According to DFT-r2SCAN, orthorhombic Ca2GaN (Cmcm, No. 63) has a density of 3.36 g/cm³, an energy above competing phases of 54 meV/atom, a cohesive energy of 3.72 eV/atom and a states at Fermi level of 0.30 per eV per atom.

At the DFT-r2SCAN level, monoclinic Na2GeSe3(100) surface (P21/c, No. 14) shows a surface energy of 0.17 J/m2.